First-principles data

DFT-r2SCAN gives Mn6CoRu in Cmmm a bare intraband plasma frequency ħω_p of 3.05 eV, a lowest unscreened intraband plasma energy over electric-field directions of 2.76 eV, a lowest-energy plasmon of 13.19 eV, an opaque-surface solar absorptance α$_{sol}$ of 44 %, a luminous transmittance of a 10 nm thick film of 16 % and a hyperbolic bandwidth of 0.00 eV.
r2SCAN+U predicts that BaPu2Cl8 in Cm has a fully spin-polarised energy range at the top of the valence band of 1.22 eV and a width of the fully spin-polarized energy window above the CBM of 1.64 eV.
DFT-r2SCAN predicts that NiPt2 in Cmcm has a size of the spin moment per nickel atom with spin-orbit interaction included of 0.97 μB and a total spin magnetization with SOC of 1.41 μB per formula unit.
DFT-r2SCAN predicts that BaCuSeF in P4/nmm has a CBM effective mass of 0.43 m₀.
DFT-r2SCAN gives CaZrMn$_{4}$Si$_{4}$ in P4/mmm a CIELAB lightness L* of 76, an a* (CIELAB colour) of -1, a b* of 3 and a C* value in CIELAB color space of 3.
DFT-r2SCAN predicts that Mg9In4 in I4/m has a mean Mg Bader volume of 11.4 Å3 and a mean In Bader volume of 47.4 Å3.
DFT-r2SCAN predicts that BaTi$_{4}$N$_{6}$ in Cmcm has a mean net atomic charge of Ba from Bader analysis of 1.38 e, a mean net atomic charge of Ti from Bader analysis of 2.04 e and a mean net atomic charge of N from Bader analysis of -1.59 e.
DFT-r2SCAN gives Ta$_{2}$MoPt in P4/mmm a modulus of rigidity (G) of 84.1 GPa, an elastic modulus (E) of 227 GPa, a Poisson's ratio of 0.35, a mass density of 16.3 g/cm³, an inverse volume compressibility of 253 GPa and a universal anisotropy of 0.31.